first intermediate in the aqueous cleavage of the Si-Si bond of SiH2-Si on an edge of a ten-atom cage cut from silicon and capped with H, as on a (100) face (a cluster model of silicon) by F⁻ with NH4⁺, 3 further explicit waters, etchant at 1 mol/L, its parts already together, associative path; at this point: adduct / ωB97M-V/SMD//B3LYP-D4 / Si-Si WBO (bond to leaving group): 0.96 / partial charge on the central Si from IAO population analysis: 0.50 e / IAO-derived partial atomic charge on the Si being displaced: 0.00 e / new-bond Si–F Wiberg index: 0.24
first saddle point on the aqueous pathway for Si-Si bond cleavage in Si(SiH₃)F₂-SiH₃ (Si cluster model) by OH⁻, 6 further explicit waters, etchant at 1 mol/L, associative path; at this point: Si-O forms and H transfer / ωB97M-V/SMD//B3LYP-D4 / Si-Si WBO (bond to leaving group): 0.94 / partial charge on the central Si from IAO population analysis: 1.15 e / IAO-derived partial atomic charge on the Si being displaced: 0.35 e / Wiberg bond index of the forming Si–O bond: 0.15
Si(SiH₃)₂(OH)-SiH₃ silicon model cluster at the second transition state of aqueous H₂O₂ oxidation of its Si-Si bond, 4 further explicit waters, etchant at 1 mol/L, multistep oxidation; at this point: Si-O forms, Si-Si breaks, O-O breaks and H transfer / ωB97M-V/SMD//B3LYP-D4 / Si-Si WBO (bond to leaving group): 0.72 / partial charge on the central Si from IAO population analysis: 0.74 e / IAO-derived partial atomic charge on the Si being displaced: 0.25 e
Si(SiH₃)(OH)₂-SiH₃ (Si cluster model), second transition state of Si-Si bond cleavage by F⁻ in aqueous solution, no further explicit waters, etchant at 1 mol/L, associative path; at this point: Si-Si breaks / ωB97M-V/SMD//B3LYP-D4 / Si-Si WBO (bond to leaving group): 0.06 / partial charge on the central Si from IAO population analysis: 1.59 e / IAO-derived partial atomic charge on the Si being displaced: -0.31 e
the second transition state in the aqueous cleavage of the Si-Si bond of SiHF-Si on an edge of a ten-atom cage cut from silicon and capped with H, as on a (100) face (a cluster model of silicon) by acid hydrolysis with H3O⁺, 3 further explicit waters, etchant at 1 mol/L, associative path; at this point: Si-Si breaks and 2 H transfers / ωB97M-V/SMD//B3LYP-D4 / Si-Si WBO (bond to leaving group): 0.12 / partial charge on the central Si from IAO population analysis: 1.25 e / IAO-derived partial atomic charge on the Si being displaced: -0.41 e
first intermediate in the aqueous oxidation of the Si-Si bond of SiH3-SiH3 (a cluster model of silicon) by HO2⁻, no further explicit waters, etchant at 1 mol/L, multistep oxidation; at this point: with the bond whole / ωB97M-V/SMD//B3LYP-D4 / Si-Si WBO (bond to leaving group): 0.91 / partial charge on the central Si from IAO population analysis: 0.30 e / IAO-derived partial atomic charge on the Si being displaced: 0.57 e
first transition state in the aqueous oxidation of the Si-Si bond of Si(OH)3-Si(SiH3)2GeH3 (a cluster model of SiGe) by HO2⁻, 3 further explicit waters, etchant at 1 mol/L, multistep oxidation; at this point: Si-O forms / ωB97M-V/SMD//B3LYP-D4 / Si-Si WBO (bond to leaving group): 0.85 / partial charge on the central Si from IAO population analysis: 1.55 e / IAO-derived partial atomic charge on the Si being displaced: -0.19 e / Wiberg bond index of the forming Si–O bond: 0.21
intermediate in the aqueous cleavage of the Si-Si bond of SiF3-SiH2OH (a cluster model of silicon) by HF, 3 further explicit waters, etchant at 1 mol/L, associative path; at this point: adduct / ωB97M-V/SMD//B3LYP-D4 / Si-Si WBO (bond to leaving group): 0.82 / partial charge on the central Si from IAO population analysis: 1.69 e / IAO-derived partial atomic charge on the Si being displaced: 0.65 e / new-bond Si–O Wiberg index: 0.29
first transition state in the aqueous oxidation of the Si-Si bond of SiH(OSiH3)(SiH3)-SiH3 (a cluster model of silicon's native oxide) by peracetic acid with HF, 3 further explicit waters, etchant at 1 mol/L, its parts already together, multistep oxidation; at this point: Si-O forms and 3 H transfers / ωB97M-V/SMD//B3LYP-D4 / Si-Si WBO (bond to leaving group): 0.94 / partial charge on the central Si from IAO population analysis: 0.69 e / IAO-derived partial atomic charge on the Si being displaced: 0.36 e / Wiberg bond index of the forming Si–O bond: 0.23
first intermediate (INT1) of the OH⁻-induced Si-Si bond cleavage in Si(SiH₃)F₂-SiH₃ (silicon cluster model) in water, no further explicit waters, etchant at 1 mol/L, associative path; at this point: adduct / ωB97M-V/SMD//B3LYP-D4 / Si-Si WBO (bond to leaving group): 0.90 / partial charge on the central Si from IAO population analysis: 1.22 e / IAO-derived partial atomic charge on the Si being displaced: 0.28 e / new-bond Si–O Wiberg index: 0.69
the fourth transition state in the aqueous cleavage of the Si-Si bond of SiF3-SiH(SiH3)2 (a cluster model of silicon) by water, 3 further explicit waters, in pure water, associative path; at this point: Si-Si breaks and 2 H transfers / ωB97M-V/SMD//B3LYP-D4 / Si-Si WBO (bond to leaving group): 0.17 / partial charge on the central Si from IAO population analysis: 2.06 e / IAO-derived partial atomic charge on the Si being displaced: -0.42 e
second transition state in the aqueous oxidation of the Si-Si bond of SiF-Si at a corner of a ten-atom cage cut from silicon and capped with H, as on a (111) face (a cluster model of silicon) by ClO⁻, 3 further explicit waters, etchant at 1 mol/L, multistep oxidation; at this point: Si-O forms, Si-Si breaks and O-Cl breaks / ωB97M-V/SMD//B3LYP-D4 / Si-Si WBO (bond to leaving group): 0.81 / partial charge on the central Si from IAO population analysis: 0.82 e / IAO-derived partial atomic charge on the Si being displaced: 0.16 e
first saddle point on the aqueous pathway for Si-Si bond cleavage in SiH₂(SiH₃)-SiH₃ (Si cluster model) by HF₂⁻, 4 further explicit waters, etchant at 1 mol/L, associative path; at this point: Si-F forms and 2 H transfers / ωB97M-V/SMD//B3LYP-D4 / Si-Si WBO (bond to leaving group): 0.89 / partial charge on the central Si from IAO population analysis: 0.41 e / IAO-derived partial atomic charge on the Si being displaced: 0.24 e / Wiberg bond index of the forming Si–F bond: 0.19
the first transition state in the aqueous cleavage of the Si-Si bond of Si(OH)3-Si(GeH3)3 (a cluster model of SiGe) by OH⁻, 3 further explicit waters, etchant at 1 mol/L, associative path; at this point: Si-O forms and H transfer / ωB97M-V/SMD//B3LYP-D4 / Si-Si WBO (bond to leaving group): 0.85 / partial charge on the central Si from IAO population analysis: 1.55 e / IAO-derived partial atomic charge on the Si being displaced: -0.13 e / Wiberg bond index of the forming Si–O bond: 0.22
the second transition state in the aqueous oxidation of the Si-Si bond of SiH2(SiH3)-SiH3 (a cluster model of silicon) by HO2⁻, 2 further explicit waters, etchant at 1 mol/L, multistep oxidation; at this point: Si-O forms, Si-Si breaks, O-O breaks and H transfer / ωB97M-V/SMD//B3LYP-D4 / Si-Si WBO (bond to leaving group): 0.69 / partial charge on the central Si from IAO population analysis: 0.16 e / IAO-derived partial atomic charge on the Si being displaced: 0.66 e / Wiberg bond index of the forming Si–O bond: 0.19
second transition state in the aqueous cleavage of the Si-Si bond of Si(NH2)3-SiH3 (a cluster model of silicon-rich nitride) by F⁻, 3 further explicit waters, etchant at 1 mol/L, associative path; at this point: Si-Si breaks / ωB97M-V/SMD//B3LYP-D4 / Si-Si WBO (bond to leaving group): 0.17 / partial charge on the central Si from IAO population analysis: 1.81 e / IAO-derived partial atomic charge on the Si being displaced: -0.31 e
the first transition state in the aqueous oxidation of the Si-Si bond of SiF3-SiH2SiH3 (a cluster model of silicon) by peracetic acid, 3 further explicit waters, etchant at 1 mol/L, multistep oxidation; at this point: Si-O forms and H transfer / ωB97M-V/SMD//B3LYP-D4 / Si-Si WBO (bond to leaving group): 0.91 / partial charge on the central Si from IAO population analysis: 1.65 e / IAO-derived partial atomic charge on the Si being displaced: 0.13 e / Wiberg bond index of the forming Si–O bond: 0.28
the third transition state in the aqueous cleavage of the Si-Si bond of SiF3-SiH2CH3 (a cluster model of carbon-doped silicon) by F⁻, 3 further explicit waters, etchant at 1 mol/L, associative path; at this point: Si-Si breaks and H transfer / ωB97M-V/SMD//B3LYP-D4 / Si-Si WBO (bond to leaving group): 0.25 / partial charge on the central Si from IAO population analysis: 1.96 e / IAO-derived partial atomic charge on the Si being displaced: 0.28 e
intermediate in the aqueous cleavage of the Si-Si bond of SiH2-SiH2 in the ring SiH2(SiH2)5 (a cluster model of amorphous silicon) by HF, 3 further explicit waters, etchant at 1 mol/L, associative path; at this point: adduct / ωB97M-V/SMD//B3LYP-D4 / Si-Si WBO (bond to leaving group): 0.96 / partial charge on the central Si from IAO population analysis: 0.54 e / IAO-derived partial atomic charge on the Si being displaced: 0.16 e / new-bond Si–F Wiberg index: 0.28
first transition state in the aqueous cleavage of the Si-Si bond of SiF-Si at a corner of a ten-atom cage cut from silicon and capped with H, as on a (111) face (a cluster model of silicon) by HF2⁻ with NH4⁺, 3 further explicit waters, etchant at 1 mol/L, its parts already together, associative path; at this point: Si-F forms and H transfer / ωB97M-V/SMD//B3LYP-D4 / Si-Si WBO (bond to leaving group): 0.88 / partial charge on the central Si from IAO population analysis: 0.69 e / IAO-derived partial atomic charge on the Si being displaced: 0.12 e / Wiberg bond index of the forming Si–F bond: 0.14
the first transition state in the aqueous cleavage of the Si-Si bond of SiH2-Si on an edge of a ten-atom cage cut from silicon and capped with H, as on a (100) face (a cluster model of silicon) by HF, 3 further explicit waters, etchant at 1 mol/L, associative path; at this point: Si-F forms and 2 H transfers / ωB97M-V/SMD//B3LYP-D4 / Si-Si WBO (bond to leaving group): 0.80 / partial charge on the central Si from IAO population analysis: 0.54 e / IAO-derived partial atomic charge on the Si being displaced: -0.09 e / Wiberg bond index of the forming Si–F bond: 0.27